DFT results

* SrAg2CoF8 [P1]: r2SCAN+U elastic constant (C45) 9.7 GPa, elastic constant (C46) 2.1 GPa, elastic constant (C56) 3.6 GPa
* Mg30NiCoO32 [P4/mmm]: r2SCAN+U elastic constant (C11) 312 GPa, elastic constant (C12) 97.1 GPa, elastic constant (C13) 97.2 GPa, elastic constant (C33) 313 GPa, elastic constant (C44) 151 GPa, elastic constant (C66) 152 GPa